aluminum nitride, aluminum-site iron, charge 0, spin 5/2, about C3v symmetry, nucleus: N with 4 Al at 1.89 to 1.90 Å, 3.07 Å from the atom with the most spin | DD-PBE0 on HSE06 geometries | isotropic ¹⁴N hyperfine coupling a 0.08 MHz | axial ¹⁴N hyperfine coupling b (A∥ = a + 2b) 0.24 MHz | quadrupole coupling eQVzz/h of ¹⁴N 0.03 MHz | net spin on the atom (in its Voronoi cell) 0.008 electrons